r2SCAN+U run on CaCrB3O7 in Cmme finished: average on-site force constant of Ca = 83 N/m, average on-site force constant of Cr = 430 N/m, average on-site force constant of B = 497 N/m, average on-site force constant of O = 375 N/m
r2SCAN meta-GGA run on YBa₂F₇ in P2₁/c, #14 finished: average on-site force constant of Ba = 113 N/m, average on-site force constant of Y = 284 N/m, average on-site force constant of F = 79 N/m
r2SCAN meta-GGA run on GaInZnS₄ in I-4, #82 finished: average on-site force constant of Zn = 106 N/m, average on-site force constant of In = 164 N/m, average on-site force constant of Ga = 188 N/m, average on-site force constant of S = 146 N/m
r2SCAN meta-GGA run on Mg4GeSi in R-3m finished: average on-site force constant of Mg = 74 N/m, average on-site force constant of Ge = 112 N/m, average on-site force constant of Si = 114 N/m
r2SCAN meta-GGA run on Cu₂Ba₂SeSF₂ in P4mm, #99 finished: average on-site force constant of Ba = 102 N/m, average on-site force constant of Cu = 29 N/m, average on-site force constant of Se = 94 N/m, average on-site force constant of S = 84 N/m, average on-site force constant of F = 66 N/m
r2SCAN meta-GGA run on InGaSiF6 in P3m1 finished: average on-site force constant of In = 23 N/m, average on-site force constant of Ga = 31 N/m, average on-site force constant of Si = 587 N/m, average on-site force constant of F = 159 N/m
r2SCAN meta-GGA run on NbMgLa₂O₆ in P2₁/c, #14 finished: average on-site force constant of La = 169 N/m, average on-site force constant of Mg = 170 N/m, average on-site force constant of Nb = 396 N/m, average on-site force constant of O = 156 N/m
r2SCAN meta-GGA run on CNGS (NbGa₃Ca₃Si₂O₁₄) finished: average on-site force constant of Ca = 106 N/m, average on-site force constant of Ga = 365 N/m, average on-site force constant of Nb = 489 N/m, average on-site force constant of Si = 740 N/m, average on-site force constant of O = 273 N/m
r2SCAN meta-GGA run on ferroelectric KH₂PO₄ finished: average on-site force constant of K = 39 N/m, average on-site force constant of H = 170 N/m, average on-site force constant of P = 1047 N/m, average on-site force constant of O = 388 N/m
r2SCAN+rVV10 run on La₂BaSe₄ in Pnma, #62 finished: average on-site force constant of Ba = 64 N/m, average on-site force constant of La = 113 N/m, average on-site force constant of Se = 78 N/m
r2SCAN+rVV10 run on Zn₂O₂F₄ in C2/m, #12 finished: average on-site force constant of Zn = 183 N/m, average on-site force constant of O = 409 N/m, average on-site force constant of F = 113 N/m
r2SCAN+rVV10 run on YAlSe3 in Cmc21 finished: average on-site force constant of Y = 131 N/m, average on-site force constant of Al = 161 N/m, average on-site force constant of Se = 114 N/m